Computed values

tetragonal ZrOS (P4/nmm)
functional: HSE06 + SOC
undoped Seebeck coefficient (900 K): -247 μV/K

Sr₂NiUO₆ (P2₁/c)
functional: r2SCAN+U and HSE06
strongest infrared line: 546 cm-1
strongest infrared line's intensity: 1483 km/mol
total infrared intensity: 7557 km/mol
highest polar longitudinal frequency: 692 cm-1